Task: estimate the r²SCAN-D4//ωB97X-D3(BJ) result for the gas-phase dissociative ionization e⁻ + VO(OH)3 → VO(OH)2 + OH⁺ + 2 e⁻ (remark: not checked against measurements).
Answer: 0 K thermochemical limit for the reaction 17.30 eV

Q: What does B2GP-PLYP-D3(BJ)//ωB97X-D3(BJ) give for the gas-phase dissociative electron attachment e⁻ + Te(vinyl)2 → Te(vinyl)⁻ + C2H3 (remark: not checked against measurements)?
A: The 0 K thermochemical limit for the reaction is 0.73 eV.